First-principles data

PBE+D4 gives rhombohedral indium gallium aluminum arsenide InGa2AlAs4 in R3m (-2% uniaxial deformation along [0001]) an energy relative to the unstrained cell of 3.584 meV/atom and a uniaxial stress, positive in tension of -2.348 GPa. DFT (PBE) gives PbSi5C6 in P3m1 (-3.6% biaxial strain in the (0001) plane, other dimensions held) an energy relative to the unstrained cell of 49.46 meV/atom and a mean in-plane stress, positive in tension of -20.36 GPa. DFT (PBE) predicts that tetragonal calcium lanthanum aluminum oxide CaLaAlO4 in I4mm (biaxially strained by +2% in the (110) plane) has an energy relative to the unstrained cell of 8.431 meV/atom and a mean in-plane stress, positive in tension of 5.519 GPa. optB88-vdW gives tetragonal strontium titanium tin oxide Sr2TiSnO6 in I4/m (under biaxial strain of +2.4% in the (001) plane, other dimensions fixed) an energy relative to the unstrained cell of 15.03 meV/atom and a mean in-plane stress, positive in tension of 7.357 GPa. DFT (PBEsol) gives tetragonal lithium beryllium phosphide LiBeP in P4/nmm (biaxially strained by +1.5% in the (001) plane) an energy relative to the unstrained cell of 2.978 meV/atom and a mean in-plane stress, positive in tension of 2.456 GPa. PET-OMat-S (machine-learned potential) gives ilmenite NiTiO3 in R-3 (+1.2% uniaxial strain along [1-100]) an energy relative to the unstrained cell of 0.983 meV/atom and a uniaxial stress, positive in tension of 2.619 GPa. r2SCAN meta-GGA predicts that double perovskite LiSr2ReO6 in Fm-3m (+1% uniaxial deformation along [111]) has an energy relative to the unstrained cell of 0.669 meV/atom and a uniaxial stress, positive in tension of 1.764 GPa. r2SCAN meta-GGA gives monoclinic CSi9 in Cm (uniaxial strain ∥ [001]: -3.6%, transverse dimensions constant) an energy relative to the unstrained cell of 18.33 meV/atom and a uniaxial stress, positive in tension of -9.318 GPa. non-SCC DFTB (tight binding) gives α-quartz SiO2 in P3_221 (biaxially strained by -1% in the (0001) plane) an energy relative to the unstrained cell of 0.583 meV/atom and a mean in-plane stress, positive in tension of -0.784 GPa. DFT (PBE) predicts that HfSnO4 in Cmmm (+3% biaxial strain in the (001) plane, other dimensions held) has an energy relative to the unstrained cell of 25.01 meV/atom and a mean in-plane stress, positive in tension of 10.07 GPa. r2SCAN meta-GGA predicts that orthorhombic PbSnSSe in Pmm2 (under biaxial strain of -2.25% in the (001) plane, other dimensions fixed) has an energy relative to the unstrained cell of 11.44 meV/atom and a mean in-plane stress, positive in tension of -3.061 GPa. PET-MAD-S 1.6 (machine-learned potential) gives monoclinic yttrium scandium indium nitride YScIn2N4 in Cm (biaxially strained by -2% in the (100) plane) an energy relative to the unstrained cell of 13.08 meV/atom and a mean in-plane stress, positive in tension of -8.419 GPa. SevenNet-l3i5 (machine-learned potential) gives orthorhombic titanium niobium silicide TiNbSi4 in F222 (uniaxial strain ∥ [100]: +1.6%, transverse dimensions constant) an energy relative to the unstrained cell of 2.698 meV/atom and a uniaxial stress, positive in tension of 3.643 GPa. GFN1-xTB (tight binding) predicts that a sheet of MoS2 (+1% biaxial strain in its plane) has an energy relative to the unstrained cell of 2.338 meV/atom and a mean in-plane stress, positive in tension of 1.033 N/m. PET-OMat-S (machine-learned potential) gives rhombohedral SnGeTe2 in R-3m (biaxially strained by +0.8% in the (0001) plane) an energy relative to the unstrained cell of 0.790 meV/atom and a mean in-plane stress, positive in tension of 0.516 GPa. CHGNet 0.3.0 (machine-learned potential) gives Ga3AsSb2 in P3m1 (+3% biaxial strain in the (0001) plane, other dimensions held) an energy relative to the unstrained cell of 10.76 meV/atom and a mean in-plane stress, positive in tension of 2.083 GPa. DFT (PBEsol) gives tetragonal hafnium zirconium oxide Hf3Zr2O10 in I4/mmm (biaxially strained by +3% in the (001) plane) (remark: doubtful: two programs disagree under PBEsol) an energy relative to the unstrained cell of 35.59 meV/atom. DFT-LDA predicts that hexagonal ZnTe in P6_3mc (biaxially strained by -1.5% in the (0001) plane) (remark: doubtful: it includes the strain energy of another functional's geometry) has an energy relative to the unstrained cell of -2.614 meV/atom. DFT (PBE) gives rhombohedral cadmium mercury sulfide CdHgS2 in R3m (biaxially strained by -1.2% in the (0001) plane) an energy relative to the unstrained cell of 2.399 meV/atom and a mean in-plane stress, positive in tension of -1.116 GPa. DFT (PBE) predicts that rutile SnO2 in P42/mnm (+2% biaxial strain in the (001) plane, other dimensions held) has an energy relative to the unstrained cell of 9.478 meV/atom and a mean in-plane stress, positive in tension of 6.089 GPa. PET-OMat-S (machine-learned potential) predicts that monoclinic zirconium titanium nitride Zr5TiN6 in C2/m (+3% uniaxial deformation along [001]) has an energy relative to the unstrained cell of 9.648 meV/atom and a uniaxial stress, positive in tension of 8.803 GPa. SevenNet-l3i5 (machine-learned potential) gives tetragonal CaTiO3 (biaxially strained by +1.2% in the (001) plane) an energy relative to the unstrained cell of 2.934 meV/atom and a mean in-plane stress, positive in tension of 3.371 GPa. rigid-ion Morse (force field) gives ilmenite-type ZnSnO3 in R-3 (+1% biaxial strain in the (0001) plane) an energy relative to the unstrained cell of 2.414 meV/atom and a mean in-plane stress, positive in tension of 3.402 GPa. rigid-ion Morse (force field) gives MgSiO3 in C2/m (+2.25% uniaxial strain along [010]) an energy relative to the unstrained cell of 4.475 meV/atom and a uniaxial stress, positive in tension of 6.188 GPa.